Computed values

formula; symmetry; case; method; remark; result
hydroxylated monoclinic HfO2(-111), with 2.3 terminal OH and 2.3 bridging OH per nm²; -; reaction O-H* + GaEt3 → O-GaEt2* + C2H6 (first ligand exchange), 1.31 nm² cell; r²SCAN+rVV10; "not checked against measurements; other bonds change too"; "reaction energy (from the separated reactants to the separated products) -2.44 eV; reaction energy (from the separated reactants to the adsorbed products, before desorption) -1.74 eV"
missing O atom near the interface of SiO2 with 4H-SiC(11-20); -; 0.0 Å into the amorphous SiO2 from interface 1, total charge 0, reaction: Si-Si + H2 → Si-H + H-Si; r2SCAN; "one path at one site in one model; may include a change elsewhere in the stack; not checked against measurements"; "energy of the transition state relative to the neutral site alone and H2 in the gas 2.19 eV; energy of the final state relative to the neutral site alone and H2 in the gas 0.38 eV"
amorphous In-Zn oxide (In:Zn = 1:3); -; "O atom (bonded to 4 In; 3.81 Å from the defect) at interstitial H (charge -1; as H on metal; nearest metals Zn at 1.6 Å, Zn at 1.9 Å, In at 2.9 Å, Zn at 3.0 Å and Zn at 3.0 Å)"; r2SCAN; "not checked against measurements; a learned potential made the glass; usually not the lowest form at this charge; without the cell's charged background, about 0.2 eV higher per unit of positive charge; with the core hole its sign may differ"; "initial-state O 1s binding-energy shift (relative to its element's mean in the defect-free film) -0.10 eV; initial-state O 1s binding-energy shift (relative to the same atom without the defect) 0.04 eV"
gaseous Ir(OMe); -; name: methoxoiridium; ωB97M-V//ωB97X-D3(BJ); "not checked against measurements; a ground state's spin is unsure; not a one-electron transition, so may not be a spectrum's first strong band"; anion vertical detachment energy 1.38 eV
bare W(110) slab; -; "reaction C4H11OSi* → CH3* + C3H8OSi* at a full inhibitor layer of methoxytrimethylsilane (bound by SiMe3(OMe) → SiC4H11O* + ½ H2; 2.7 per nm²), 1.48 nm² supercell"; transition-state theory on optB88-vdW//r²SCAN+rVV10; "r2SCAN+rVV10 missed its lab check on layers' densities and losses; a product that is written as adsorbed lies loose; other bonds change too; some of the layer's molecules broke further as it was packed; the product can fall back, so it assumes a further step that takes 1 s; the products may lie far above their lowest places"; "log10 of the net rate per site in s⁻¹, ignoring competing reactions (150 °C) -4.2; log10 of the net rate per site in s⁻¹, ignoring competing reactions (250 °C) -3.4; log10 of the net rate per site in s⁻¹, ignoring competing reactions (350 °C) -2.9; log10 of the net rate per site in s⁻¹, ignoring competing reactions (450 °C) -2.5"
amorphous Si30B8O72 (borosilicate glass, 4 B : 15 Si); -; reaction Si-O + H2O → Si-OH + H-O of one molecule with one Si-O bond, local geometry of one site selected for a low transition state: Si–O 1.62 Å, Si–O–Si 149°, 4 O nearest neighbours at the attacked Si, 2 Si at the leaving O; r²SCAN+rVV10; "not checked against measurements; the glass is a bond-switching model"; energy of the molecule beside the bond before it reacts (relative to the free gas and the empty glass) -0.23 eV
isolated Ca⁰–Tc⁰ atom pair; -; b = 0 trajectory on the lowest electronic state found, as a function of relative translational energy; scalar-relativistic ωB97M-V; not checked against measurements; "distance of closest approach (at 1000 eV) 0.574 Å; distance of closest approach (at 3000 eV) 0.393 Å"
silanol-terminated SiO2 (α-cristobalite, (101) face) with 4.9 single ≡Si–OH sites per nm²; -; "C atom (bonded to 3 H and C; 1.4 Å above the adsorbate-free surface's top heavy atom; one of 2 alike) of intact adsorbed InEt3, adsorbed at an areal density of 0.61/nm²"; HSE06 ΔSCF on r²SCAN+rVV10 geometries; its lab check passed, but had no case like this; core-level C 1s binding energy (from the vacuum level of the adsorbate-free surface, calibrated to one measured line) 289.37 eV
H interstitial in amorphous In-Ga-Zn-O (In:Ga:Zn = 1:2:1); -; +1 charge state, Ga–OH–Zn hydroxyl, d(Ga–O) = 1.87 Å, d(Zn–O) = 1.98 Å, d(H···O) = 1.69 Å to the next O; r2SCAN; "a learned potential made the glass; this method's wavenumbers just missed their lab check"; "harmonic O-H stretch wavenumber 3256 cm-1; O-H bond length 0.987 Å; Bader charge of H 0.61 e"
N(CH3)2 adsorbed on Si-terminated NbSi2(10-12); -; -; rev-vdW-DF2; -; "shortest bond from adsorbate N to surface Si 1.83 Å; shortest bond from adsorbate N to surface Nb 2.37 Å; C-H bond length within the adsorbate 1.10 Å; longest C-N bond length within the adsorbate 1.49 Å"
Ti(CH3)2* → Ti(CH3)* + CH3* on Si-terminated C54-TiSi2(111); -; -; rev-vdW-DF2; the saddle is mainly another motion than the bond's breaking; "Ti-C distance in the transition state (breaking bond) 2.15 Å; magnitude of the transition state's imaginary frequency (rigid slab) 86 cm-1; net Bader charge on the adsorbate in the transition state 0.51 e; zero-point correction to the forward barrier -0.05 eV"
zincblende SiC; -; substitutional Li on the Si site (LiSi); HSE06; -; highest stable charge 1 e
Al3Sc; Pm-3m; He migration by the interstitial mechanism, under 1 bar of He, as if the solution stayed dilute and no compound formed; r²SCAN + harmonic transition-state theory; not checked against measurements; "log10 of the permeability in atoms/(m s) (100 °C) -38.9; log10 of the permeability in atoms/(m s) (400 °C) -14.2; log10 of the permeability in atoms/(m s) (800 °C) -2.7"
the gas-phase ion-pair formation e⁻ + Ti(MeCp)F3 → TiF3⁻ + MeCp⁺ + e⁻; -; -; B2GP-PLYP-D3(BJ)//ωB97X-D3(BJ); "not checked against measurements; a ground state's spin is unsure"; thermochemical threshold energy at 0 K 10.27 eV
fluorinated monoclinic ZrO2(-111) surface at a F coverage of 18.0 nm⁻²; -; ligand transfer F* + SiCl2(CH3)2 → Cl* + SiFCl(CH3)2, which hands Cl to a top Zr atom (originally bonded to 5 F and 3 O), 1.33 nm² surface cell; r²SCAN+rVV10; "this method missed its lab check on barriers; the starting site has a lower form; the surface is metastable, as it has a lower form"; "activation barrier (from the adsorbed state) 1.09 eV; transition-state energy (relative to the separated reactants) 0.54 eV; reverse barrier (from the adsorbed products) 1.03 eV"
non-crystalline In–Ga–Zn oxide with [In]:[Ga]:[Zn] = 1:3:2; -; O atom (neighbours Ga at 1.84 Å (which has 4 O), Ga at 1.93 Å (5 O), Zn at 2.04 Å (5 O)), defect-free quenched configuration #1, spectral broadening 1 eV, measured ZnO peak used as the energy calibration standard; r²SCAN with a full core hole; "such values missed their lab check; a learned potential made the glass"; peak energy of the O K-edge absorption (5th of 5 peaks) 543.4 eV
H interstitial in amorphous In-Ga-Zn-O (In:Ga:Zn = 2:1:2); -; S5 (161-atom structural model); DD-PBE0; "a learned potential made the glass; the activation energy is too high, to judge by measurements"; long-range migration barrier from the deepest site (charge +1) 1.47 eV
non-crystalline In–Ga–Zn oxide with [In]:[Ga]:[Zn] = 2:3:1; -; "O atom (bonded to 1 In and 2 Ga; 1.86 Å from the defect) at interstitial H (charge +1; as a hydroxyl; nearest metals Ga at 2.6 Å, In at 2.6 Å, Ga at 2.7 Å, In at 2.8 Å and In at 3.0 Å)"; LAK on r²SCAN geometries; "such values missed their lab check; a learned potential made the glass; the sign means little, as η is near 1"; quadrupole coupling C_Q of ¹⁷O -3.97 MHz
CaTiO3 in the perovskite structure with 1 H_i and 1 Ti-site Al per 8 f.u.; -; relaxed to zero stress, lowest-energy configuration sampled, SG P1; r²SCAN+rVV10; not checked against measurements; "largest displacement of O from its ideal site 0.51 Å; mean bond length of H 0.974 Å; shortest bond of H 0.974 Å; effective coordination number of H 1"
AlF3(s); R-3c; etch reaction AlF3(s) + 2 Hacac(g) → AlF(acac)2(g) + 2 HF(g); r²SCAN+rVV10; -; overall reaction energy per atom removed 2.32 eV
reaction SiF2I2(a) → SiF2I(a) + I(a) on IrSi(011), Si termination, b < a < c axis convention; -; -; rev-vdW-DF2; -; "Si-I distance in the transition state (breaking bond) 2.87 Å; magnitude of the transition state's imaginary frequency (rigid slab) 37 cm-1; net Bader charge on the adsorbate in the transition state -0.26 e; zero-point correction to the forward barrier -0.04 eV"
ClF adsorbed on hydroxylated α-Al2O3(0001), with 15.3 bridging OH per nm²; -; coverage 0.73 per nm², intact; HSE06-D3//r²SCAN+rVV10; not checked against measurements; adsorption energy (negative if bound) -0.82 eV
Al8Mo3; C2/m; Al-on-Mo antisite defect (AlMo), Mo 2a site, β = 101°; r²SCAN + dilute-defect thermodynamics; not checked against measurements; effective formation energy at low temperature (stoichiometric crystal) 3.16 eV
otherwise H-terminated Ge(001)-(2×1); -; "reaction SiH2Cl* + H* → SiH2* + HCl(g) (elimination from an adsorbed fragment; the group's Cl leaves with the other site's H) at neighbouring atoms of two dimers in one row (Ge-SiH2Cl and Ge-H), 2.56 nm² surface cell"; RPBE//r²SCAN+rVV10; "not checked against measurements; the path's product lies well above the lowest"; "reaction energy (to the separated products) 2.48 eV; reaction energy (to the adsorbed products, before desorption) 2.49 eV; desorption energy of the gaseous product -0.01 eV"
gas-phase dissociation Si(OMe)3(OEt)⁺ → Si(OMe)3⁺ + OEt; -; -; ωB97M-V//ωB97X-D3(BJ); "not checked against measurements; a structure keeps a stray imaginary mode"; dissociation energy at 0 K 1.83 eV
amorphous Ga-Zn-O with Ga:Zn = 1:5; -; "Ga atom (neighbours O at 1.81, 1.84, 1.86 and 1.89 Å; nearest metal Zn at 2.83 Å; 3.3 Å from the defect) at interstitial H (charge 0; as H on metal; nearest metals Zn at 1.6 Å, Zn at 1.7 Å, Zn at 2.6 Å, Zn at 2.7 Å and Ga at 3.3 Å)"; HSE06 on r²SCAN geometries; "a learned potential made the glass; the structure isn't a minimum in HSE06; this method's Ga and In couplings were 30 to 70% too small in two measured radicals; the isotropic part lacks core polarization; this form is never the stable one in HSE06"; "isotropic ⁶⁹Ga hyperfine coupling -21.8 MHz; principal ⁶⁹Ga hyperfine value (smallest in size) -20.7 MHz; principal ⁶⁹Ga hyperfine value (middle in size) -22.2 MHz; principal ⁶⁹Ga hyperfine value (largest in size) -22.6 MHz"
aqueous [In(NH3)3(OH)(H2O)2]²⁺; -; octahedral, singlet; B3LYP-D4/C-PCM with 12 explicit outer waters; -; "mean bond length from In to ammonia 2.250 Å; mean bond length from In to hydroxide 2.126 Å; mean bond length from In to water 2.329 Å; number of hydrogen bonds donated to the outer waters 13; number of hydrogen bonds accepted from the outer waters 4"
gaseous HfH(NMe2); -; name: (dimethylamido)hydridohafnium; ωB97M-V//ωB97X-D3(BJ); not checked against measurements; anion vertical detachment energy 0.24 eV
TaBr4 adsorbed on Si-terminated TaSi2(10-12); -; -; rev-vdW-DF2; -; "zero-point energy change on adsorption 0.01 eV; net Bader charge on the adsorbate -0.95 e; work function change on adsorption (one adsorbate per 1.53 nm²) 0.12 eV; highest harmonic wavenumber of the adsorbate 168 cm-1"
Rh; Fm-3m; Al-C pair (Al on Rh's site and interstitial C), 108-site supercell; PBEsol on rescaled r²SCAN geometries; not checked against measurements; binding energy (of the most stable configuration found, positive if they attract) 0.123 eV
CH3CCHCCH2 on Al-terminated RuAl(100); -; -; rev-vdW-DF2; this method missed its lab check; formation energy (against CH4(g) and H2(g)) 5.10 eV
a-SiCN:H (39 at.% H, Si36N22C28H54); -; reaction Si-C + NH3 → Si-NH2 + H-C of one molecule with one Si-C bond, search over bonds of this kind, lowest result; PBE0-D3(BJ) on r²SCAN+rVV10 geometries; "the same calculation in r2SCAN+rVV10 missed its lab check on reaction energies; the glass is a bond-switching model"; reaction energy (from the free gas and the empty glass, negative if favourable) -1.52 eV